Calculated properties

a single Pt adatom on two layers of pseudomorphic Pt on Ru(0001)
functional: r2SCAN+rVV10
remark: the added element's arrangement is assumed
shortest adatom–Pt bond length at the saddle point of the hop with the lowest activation energy: 2.50 angstrom
height h at the TS of the most favorable hop, above the top atom of the clean surface: 1.97 angstrom
net atomic charge from Bader analysis at the saddle of the easiest hop: -0.01 e
adatom local spin magnetic moment, magnitude, by Hirshfeld analysis at the saddle of the minimum-barrier hop: 0.00 μ_B

Mo/Pt(2 ML)/Ir(111) (single adatom, pseudomorphic film)
functional: r2SCAN+rVV10
remark: functionals disagree on its spin; the added element's arrangement is assumed
minimum adatom–Pt distance in the ground-state adsorption geometry: 2.52 angstrom
adatom height at the lowest-energy site, relative to the outermost atom of the clean surface: 2.01 angstrom
Bader partial charge at the energetically preferred site: 0.92 e
adatom local spin magnetic moment, magnitude, by Hirshfeld analysis at the energetically most favorable site: 2.90 μ_B
energy in the hcp hollow less that in the fcc hollow: 0.043 eV